{"formula": "MnTc3O8", "sg": "P2", "case": "(110) surface", "xc": "r2SCAN", "remark": "may be polar", "surface energy γ [J m⁻²]": 1.29}
{"formula": "tetragonal Mn2Co4SbAs", "sg": "No. 123", "case": "(112) surface", "xc": "r2SCAN", "surface energy γ [J m⁻²]": 1.54}
{"formula": "tetragonal BiPaO4", "sg": "No. 141", "case": "(111) surface", "xc": "r2SCAN", "surface energy γ [J m⁻²]": 0.72}
{"formula": "monoclinic NaInSnO4", "sg": "No. 14", "case": "(001) surface", "xc": "r2SCAN", "surface energy γ [J m⁻²]": 1.00}
{"formula": "tetragonal Cu2GaBS4", "sg": "No. 121", "case": "(103) surface", "xc": "r2SCAN+rVV10", "surface energy γ [J m⁻²]": 0.74}
{"formula": "AgGaS2", "sg": "I4/mcm", "case": "(211) surface", "xc": "r2SCAN", "remark": "perhaps lowered by a distortion", "surface energy γ [J m⁻²]": 0.18}
{"formula": "rhombohedral Mn4TiTc3O12", "sg": "No. 161", "case": "(0001) surface", "xc": "r2SCAN+U", "remark": "may be polar", "surface energy γ [J m⁻²]": 1.56}
{"formula": "tetragonal CaBe4CN2", "sg": "No. 123", "case": "(102) surface", "xc": "r2SCAN", "surface energy γ [J m⁻²]": 1.29}